Simulation summary

Calculations on Al2 Au1 Ti1 (P4/mmm, No. 123) with PET-OMat-S (machine-learned potential) yield a shear modulus (Hill average) of 62.57 GPa, a Young's modulus (Hill average) of 160.2 GPa, an elastic constant C11 of 195.8 GPa, an elastic constant C12 of 86.52 GPa, an elastic constant C13 of 86.43 GPa and an elastic constant C33 of 182.6 GPa.

With MACE-MPA-0 (machine-learned potential), we obtain for Ag2 Br4 Pb1 (C2/m, No. 12) (remark: doubtful: the cell is unstable against strain in DFT) a shear modulus (Hill average) of 4.82 GPa, a Young's modulus (Hill average) of 12.95 GPa, a Poisson's ratio (Hill average) of 0.344, a longitudinal speed of sound in a polycrystal of 2.011 km/s, a transverse speed of sound in a polycrystal of 0.981 km/s and an elastic Debye temperature of 100.1 K.

Calculations on F6 Fr1 Nb1 (R-3, No. 148) with DFT-PBEsol yield a shear modulus (Hill average) of 5.27 GPa, a Young's modulus (Hill average) of 12.42 GPa, an elastic constant C11 of 15.46 GPa, an elastic constant C12 of 0.38 GPa and an elastic constant C13 of 1.62 GPa.

With PET-OMat-S (machine-learned potential), we obtain for K4LiCuAsSb (Cm) a shear modulus (Hill average) of 9.50 GPa, a Young's modulus (Hill average) of 24.02 GPa, a highest zone-centre vibration of the computed cell of 444.6 cm⁻¹, an energy of mixing from K4Cu2AsSb and K4Li2AsSb in the Amm2 structure of -6.313 meV/atom, a Poisson's ratio (Hill average) of 0.264 and a longitudinal speed of sound in a polycrystal of 3.288 km/s.